crystal; space group; system; functional; average nearest-neighbor outward relaxation at the defect site [angstrom]; largest host-atom relaxation distance [angstrom]
niobium tungsten selenide (NbWSe4); P-6m2; neutral selenium vacancy defect (Vac_Se) (next to 3 Nb), 24-atom cell; r²SCAN+rVV10; 0.183; 0.351
ordered Sn0.5Ge0.5Se2; P-3m1; neutral germanium vacancy defect (Vac_Ge), 36-atom cell; PBE+D3(BJ); -0.023; 0.413
CoPd; R-3m; neutral Pd vacancy, 32-atom cell; DFT-PBE; -0.061; 0.071
Fe-Co compound FeCo3; P4/mmm; neutral cobalt-on-iron antisite (Co_Fe), 32-atom cell; DFT-PBEsol; -0.016; 0.026
trigonal K1.5Na0.5CrO4; -; neutral chromium vacancy defect (Vac_Cr), 28-atom cell; DFT-PBE; -0.342; 0.567
ordered HfS0.5SeTe0.5; P3m1; neutral selenium-on-sulfur antisite (Se_S), 24-atom cell; r²SCAN+D3(BJ); 0.037; 0.049
cubic La2O3; -; neutral lanthanum vacancy defect (Vac_La) (site 2 of 2), 40-atom cell; DFT (r2SCAN); 0.490; 0.508
LaB4C2; Amm2; neutral carbon vacancy defect (Vac_C), 28-atom cell; DFT-PBE; 0.028; 0.308
ordered MgGe0.5Si0.5O3; R3; neutral magnesium vacancy defect (Vac_Mg) (site 1 of 2), 40-atom cell; DFT-PBEsol; 0.077; 0.128
In3As2Sb; P3m1; neutral arsenic-on-antimony antisite (As_Sb), 24-atom cell; DFT-PBEsol; -0.121; 0.145
ordered Sc0.75In0.25N; Pm-3m; neutral indium-on-scandium antisite (In_Sc), 32-atom cell; DFT (r2SCAN); 0.047; 0.074
Ga6PAs3Sb2; Pmm2; neutral Ga vacancy (site 3 of 6), 24-atom cell; DFT-PBE; -0.141; 0.172
tantalum tin selenide (TaSnSe4); P-3m1; neutral tin-on-selenium antisite (Sn_Se) (next to 3 Ta), 24-atom cell; PBE+D3(BJ); 0.070; 0.148
Ti2TaAl5; P4/mmm; neutral Ta vacancy, 32-atom cell; DFT-PBEsol; -0.035; 0.051
ordered InP0.75As0.25; I-42m; neutral arsenic vacancy defect (Vac_As), 32-atom cell; DFT (r2SCAN); -0.221; 0.229
L12 ScAl3; -; neutral scandium vacancy defect (Vac_Sc), 32-atom cell; DFT (r2SCAN); -0.067; 0.067
Sr3AsBr3; Pm-3m; neutral Br-on-As antisite defect, 28 atoms per supercell; DFT (r2SCAN); 0.159; 0.159
vanadium molybdenum nitride (VMoN2); P-3m1; neutral vanadium vacancy defect (Va_V), 36-atom cell; DFT-PBE; 0.054; 0.133
rutile TiO2; P42/mnm; neutral Ti vacancy, 24-atom cell; DFT-PBEsol; 0.164; 0.444
MoSeTe; P-6m2; neutral Te vacancy, 24-atom cell; rev-vdW-DF2; -0.098; 0.129
cubic perovskite PbSnO3; Pm-3m; neutral Sn vacancy, 40-atom cell; DFT-PBEsol; 0.033; 0.440
strontium copper oxide (Sr2CuO3); Immm; neutral strontium vacancy defect (Vac_Sr), 30-atom cell; DFT-PBE; 0.181; 0.204
ordered Mg0.5Cd0.5S; P3m1; neutral magnesium vacancy defect (Vac_Mg), 36-atom cell; DFT (r2SCAN); 0.066; 0.132
Rh-Bi compound Rh2Bi; Fm-3m; neutral rhodium vacancy defect (Vac_Rh), 24-atom cell; DFT (r2SCAN); -0.079; 0.079
gallium aluminum nitride (Ga5AlN6); Cm; neutral gallium vacancy defect (Vac_Ga) (site 2 of 5), 36-atom cell; DFT-PBEsol; 0.174; 0.204
TiVCN; P4/mmm; neutral nitrogen-on-carbon antisite (N_C), 32-atom cell; DFT (r2SCAN); 0.063; 0.112
aluminum indium gallium antimonide (Al2InGa3Sb6); Cm; neutral antimony-on-gallium antisite (Sb_Ga) (site 2 of 2), 36-atom cell; DFT (r2SCAN); 0.267; 0.356
ordered CoGe0.25Si0.75; R3; neutral cobalt vacancy defect (Vac_Co) (next to 6 Co, 1 Ge and 6 Si), 32-atom cell; DFT-PBE; -0.032; 0.122
WRuIr2O8; Pmmm; neutral Ir vacancy (site 2 of 2), 24-atom cell; DFT-PBE; 0.190; 0.224
ordered Cd0.5Zn0.5O; P3m1; neutral oxygen vacancy defect (Vac_O) (next to 1 Cd and 3 Zn), 32-atom cell; DFT (r2SCAN); -0.094; 0.468
cobalt nickel silicide (CoNiSi4); P4/mmm; neutral cobalt vacancy defect (Vac_Co), under -1% of biaxial strain in the (001) plane, 24-atom cell; DFT-PBEsol; -0.027; 0.194
ordered Cd0.5Hg0.5I2; P-4m2; neutral cadmium vacancy defect (Vac_Cd), 24-atom cell; PBE+D3(BJ); -0.355; 0.997